First-principles data

At the r2SCAN meta-GGA level, the 98 O atoms in amorphous phase of In-Ga-Zn-O with 2:2:1 cation stoichiometry (defect-free, quenched sample 8) (remark: not checked against measurements; a learned potential made the glass) shows a standard deviation of the initial-state O 1s core-level shift across atoms of 0.38 eV, a lowest initial-state O 1s BE shift relative to the site average of -0.98 eV and a max. initial-state O 1s BE shift (vs. the mean of these O atoms) of 0.91 eV. According to PBEsol on HSE06 geometries, the mean line of the regular O atoms inside the amorphous SiO2 on the channel's lower face in a stack of HfO2-on-SiO2 dielectric stack on the (110) surface of silicon (remark: one small model of the interface) has a standard deviation of the initial-state O 1s core-level shift across atoms of 0.20 eV. According to PBEsol on r²SCAN geometries, the mean line of the regular O atoms 3 to 5.5 Å from the metal in the amorphous SiO2 in a stack of HfO2/SiO2 (both amorphous) between (001)-oriented TiN electrodes with O added at an areal density of 1.7 nm⁻² (remark: one small model of the interface) has a standard deviation of the initial-state O 1s core-level shift across atoms of 0.30 eV. At the r2SCAN meta-GGA level, the 96 O atoms in amorphous phase of In-Ga-Zn-O with 3:1:2 cation stoichiometry (defect-free, quenched sample 2) (remark: not checked against measurements; a learned potential made the glass) shows a standard deviation of the initial-state O 1s core-level shift across atoms of 0.32 eV, a lowest initial-state O 1s BE shift relative to the site average of -0.71 eV and a max. initial-state O 1s BE shift (vs. the mean of these O atoms) of 1.02 eV. According to r2SCAN meta-GGA, the 96 O atoms in a-InGaZnO4 at a low density of 5.53 g/cm³ (defect-free, quenched sample 8) (remark: not checked against measurements; a learned potential made the glass) has a standard deviation of the initial-state O 1s core-level shift across atoms of 0.40 eV, a lowest initial-state O 1s BE shift relative to the site average of -1.12 eV and a max. initial-state O 1s BE shift (vs. the mean of these O atoms) of 1.15 eV. According to PBEsol on HSE06 geometries, the mean line of the regular O atoms inside the amorphous SiO2 on the channel's lower face in a stack of HfO2/SiO2 gate stack on Si0.75Ge0.25(001) biaxially strained to Si (remark: one small model of the interface; the alloy is an ordered stand-in) has a standard deviation of the initial-state O 1s core-level shift across atoms of 0.33 eV. At the PBEsol on r²SCAN geometries level, the mean line of the regular O atoms 3 to 5.5 Å from the metal in the amorphous SiO2 in a stack of TaN(001)–amorphous SiO2–TaN(001) junction with O added at an areal density of 4.0 nm⁻² (remark: one small model of the interface) shows a standard deviation of the initial-state O 1s core-level shift across atoms of 0.16 eV. According to r2SCAN meta-GGA, the 96 O atoms in amorphous phase of In-Ga-Zn-O with 4:2:3 cation stoichiometry (defect-free, quenched sample 4) (remark: not checked against measurements; a learned potential made the glass) has a standard deviation of the initial-state O 1s core-level shift across atoms of 0.37 eV, a lowest initial-state O 1s BE shift relative to the site average of -1.28 eV and a max. initial-state O 1s BE shift (vs. the mean of these O atoms) of 0.89 eV. At the r2SCAN meta-GGA level, the 99 O atoms in amorphous phase of In-Ga-Zn-O with 1:2:1 cation stoichiometry (defect-free, quenched sample 2) (remark: not checked against measurements; a learned potential made the glass) shows a standard deviation of the initial-state O 1s core-level shift across atoms of 0.33 eV, a lowest initial-state O 1s BE shift relative to the site average of -0.68 eV and a max. initial-state O 1s BE shift (vs. the mean of these O atoms) of 0.82 eV. At the PBEsol on r²SCAN geometries level, the mean line of the regular O atoms 3 to 5.5 Å from the metal in the amorphous Al2O3 in a stack of TiN(001)–amorphous Al2O3–TiN(001) junction with O added at an areal density of 5.2 nm⁻² (remark: one small model of the interface; the stack has a lower, rebuilt form) shows a standard deviation of the initial-state O 1s core-level shift across atoms of 0.58 eV. At the PBEsol on HSE06 geometries level, the mean line of the regular O atoms inside the amorphous SiO2 in a stack of SiO2 on Si0.75Ge0.25(110) biaxially strained to the Si lattice constant (remark: one small model of the interface) shows a standard deviation of the initial-state O 1s core-level shift across atoms of 0.12 eV. According to PBEsol on r²SCAN geometries, the mean line of the regular O atoms 3 to 5.5 Å from the metal in the monoclinic HfO2(010) in a stack of Mo(110)/m-HfO2(010)/Mo(110) stack with 5.6 extra O atoms per nm² (remark: one small model of the interface) has a standard deviation of the initial-state O 1s core-level shift across atoms of 0.30 eV. At the PBEsol on HSE06 geometries level, the mean line of the regular O atoms inside the amorphous HfO2 in a stack of HfO2 on Si(001) (remark: one small model of the interface) shows a standard deviation of the initial-state O 1s core-level shift across atoms of 0.27 eV. According to r2SCAN meta-GGA, the 84 O atoms in amorphous phase of In-Ga-Zn-O with 1:1:4 cation stoichiometry (defect-free, quenched sample 3) (remark: not checked against measurements; a learned potential made the glass) has a standard deviation of the initial-state O 1s core-level shift across atoms of 0.32 eV, a lowest initial-state O 1s BE shift relative to the site average of -0.62 eV and a max. initial-state O 1s BE shift (vs. the mean of these O atoms) of 0.78 eV. According to PBEsol on HSE06+D3(BJ) geometries, the mean line of the regular O atoms inside the amorphous HfO2 in a stack of monolayer MoS2 capped with amorphous HfO2 (remark: one small model of the interface) has a standard deviation of the initial-state O 1s core-level shift across atoms of 0.26 eV. According to PBEsol on HSE06 geometries, the mean line of the regular O atoms inside the amorphous Al2O3 in a stack of amorphous Al2O3/amorphous InGaZn4O7 heterostructure (remark: one small model of the interface) has a standard deviation of the initial-state O 1s core-level shift across atoms of 0.35 eV. According to PBEsol on HSE06 geometries, the mean line of the regular O atoms inside the amorphous GeO2 in a stack of nitrided GeO2/Ge(001) (remark: one small model of the interface) has a standard deviation of the initial-state O 1s core-level shift across atoms of 0.16 eV. According to PBEsol on HSE06 geometries, the mean line of the regular O atoms inside the amorphous SiO2 in a stack of atomistic model 2 of SiO2 on the (001) surface of silicon (remark: one small model of the interface) has a standard deviation of the initial-state O 1s core-level shift across atoms of 0.11 eV. At the PBEsol on r²SCAN geometries level, the mean line of the regular O atoms 3 to 5.5 Å from the metal in the amorphous Al2O3 in a stack of a-Al2O3 between two W(110) contacts (6.2 extra O/nm²) (remark: one small model of the interface; the stack has a lower, rebuilt form) shows a standard deviation of the initial-state O 1s core-level shift across atoms of 0.33 eV. According to PBEsol on HSE06 geometries, the mean line of the regular O atoms inside the amorphous Al2O3 in a stack of overlayer of Al2O3 on (001)-oriented InAs terminated by indium atoms (remark: one small model of the interface) has a standard deviation of the initial-state O 1s core-level shift across atoms of 0.50 eV. According to r2SCAN meta-GGA, the 90 O atoms in amorphous phase of In-Ga-Zn-O with 1:1:2 cation stoichiometry (defect-free, quenched sample 3) (remark: not checked against measurements; a learned potential made the glass) has a standard deviation of the initial-state O 1s core-level shift across atoms of 0.37 eV, a lowest initial-state O 1s BE shift relative to the site average of -0.82 eV and a max. initial-state O 1s BE shift (vs. the mean of these O atoms) of 0.84 eV. At the PBEsol on HSE06 geometries level, the mean line of the regular O atoms inside the amorphous Al2O3 in a stack of amorphous-Al2O3/ZnO(11-20) stack (remark: one small model of the interface) shows a standard deviation of the initial-state O 1s core-level shift across atoms of 0.44 eV. According to PBEsol on HSE06 geometries, the mean line of the regular O atoms inside the amorphous Al2O3 in a stack of amorphous Al2O3/amorphous SiO2 heterostructure (remark: one small model of the interface) has a standard deviation of the initial-state O 1s core-level shift across atoms of 0.51 eV. At the PBEsol on r²SCAN geometries level, the mean line of the regular O atoms 3 to 5.5 Å from the metal in the amorphous Ta2O5 in a stack of TiN(001)–amorphous Ta2O5–TiN(001) junction with O added at an areal density of 5.2 nm⁻² (remark: one small model of the interface) shows a standard deviation of the initial-state O 1s core-level shift across atoms of 0.34 eV. According to PBEsol on HSE06 geometries, the mean line of the regular O atoms inside the monoclinic HfO2 in a stack of m-HfO2(001) on a-SiO2 (remark: one small model of the interface) has a standard deviation of the initial-state O 1s core-level shift across atoms of 0.21 eV. At the PBEsol on HSE06 geometries level, the mean line of the regular O atoms inside the amorphous SiO2 in a stack of SiO2 on a 4H-SiC(1-100) substrate (remark: one small model of the interface) shows a standard deviation of the initial-state O 1s core-level shift across atoms of 0.18 eV. At the PBEsol on HSE06 geometries level, the mean line of the regular O atoms inside the amorphous SiO2 in a stack of m-ZrO2(001) on a-SiO2 (remark: one small model of the interface) shows a standard deviation of the initial-state O 1s core-level shift across atoms of 0.16 eV. At the r2SCAN meta-GGA level, the 81 O atoms in a-InZnO (In:Zn = 1:3) (defect-free, quenched sample 2) (remark: not checked against measurements; a learned potential made the glass) shows a standard deviation of the initial-state O 1s core-level shift across atoms of 0.27 eV, a lowest initial-state O 1s BE shift relative to the site average of -0.74 eV and a max. initial-state O 1s BE shift (vs. the mean of these O atoms) of 0.61 eV. According to r2SCAN meta-GGA, the 108 O atoms in amorphous In-Ga oxide (In:Ga = 1:1) (defect-free, quenched sample 4) (remark: not checked against measurements; a learned potential made the glass) has a standard deviation of the initial-state O 1s core-level shift across atoms of 0.36 eV, a lowest initial-state O 1s BE shift relative to the site average of -1.10 eV and a max. initial-state O 1s BE shift (vs. the mean of these O atoms) of 0.99 eV. According to r2SCAN meta-GGA, the 96 O atoms in amorphous Ga-Zn oxide (Ga:Zn = 2:1) (defect-free, quenched sample 2) (remark: not checked against measurements; a learned potential made the glass) has a standard deviation of the initial-state O 1s core-level shift across atoms of 0.43 eV, a lowest initial-state O 1s BE shift relative to the site average of -1.23 eV and a max. initial-state O 1s BE shift (vs. the mean of these O atoms) of 0.93 eV. At the PBEsol on HSE06+D3(BJ) geometries level, the mean line of the regular O atoms inside the amorphous HfO2 in a stack of amorphous HfO2 on monolayer WSe2 (remark: one small model of the interface) shows a standard deviation of the initial-state O 1s core-level shift across atoms of 0.26 eV.